crystal	symmetry	system	theory	remark	electron affinity [eV]
cadmium zinc telluride CdZn$_3$Te$_4$	R3m, rhombohedral	(11-20) facet, 6.5 Å thin film	HISS	-	3.36
lead manganese oxide PbMn$_2$O$_6$	P-31m, trigonal	(11-20) facet, 4.9 Å thin film	DFT-PBEsol	not the ground state	5.74
C1 N2 Pb1	Pnma, orthorhombic	two-dimensional (2D) nanosheet, 1L	r2SCAN+rVV10	-	2.17
CsVCl6	C2/m	(010) surface, 6.9 Å film	DFT-PBEsol	-	6.07
hafnium zirconium selenide Hf$_3$Zr$_2$Se$_{10}$	C2/m, monoclinic	two-dimensional (2D) nanosheet, 1L	r2SCAN+D3(BJ)-ATM	-	5.05
Mg1 Pb4 S2 Se3	R3m, rhombohedral	(11-20) facet, 8.3 Å thin film	vdW-DF2	doubtful: the cells may differ in a second way, such as a distortion that only some of them made, so their differences needn't come from the stated change	3.37
aluminum niobium oxide AlNbO$_4$	C2/c, monoclinic	(010) facet, 5.0 Å thin film	hybrid DFT (HSE06)	-	2.95
copper tantalum oxide CuTa$_2$O$_6$	P-1, triclinic	(001) facet, 5.9 Å thin film	r2SCAN+SOC	not the ground state	3.75
Zn3HgBeTe5	Imm2	(100) facet, film 8.5 angstroms in thickness	DFT-PBEsol	-	3.71
Br2 Li5 N1	Immm, orthorhombic	(010) facet, 14.9 Å thin film	DFT-PBEsol	-	1.79
Ba2 H1 P1 Pd1	P2$_1$/m, monoclinic	(010) facet, 8.8 Å thin film	AM05	-	1.08
stibnite Sb$_2$S$_3$	Pnma, orthorhombic	two-dimensional (2D) nanosheet, 1L	HSE06@PBE	-	3.87
Ag2 O4 Se1	Fddd, orthorhombic	(001) facet, 6.3 Å thin film	hybrid DFT (HSE06)	-	4.81
cesium rubidium cadmium phosphide CsRbCd$_2$P$_2$	P-3m1, trigonal	(11-20) facet, 11.0 Å thin film	mBEEF	-	2.59
As1 Bi3 S3	P2$_1$/m, monoclinic	(010) facet, 8.2 Å thin film	hybrid DFT (HSE06)	-	4.25
Mo2 S3 Te1	P2/m, monoclinic	two-dimensional (2D) nanosheet, 1L	HSE06+D3	doubtful	4.42